DFT (r2SCAN) predicts that the In₂Ir(101) surface (I4/mcm) (8.5 Å film) has a work function of 4.5 eV.
MS-PBEl predicts that the Mn₂NbZr(110) surface (Fm3̄m) (8.7 Å film) has a work function of 3.8 eV.
r²SCAN+rVV10 predicts that the (10-11) surface of NiAl6 (R-3) (13.8 Å film) has a work function of 4.2 eV.
DFT (r2SCAN) gives the Al₃PtRhRu(010) surface (Amm2) (4.2 Å film) a work function of 4.9 eV.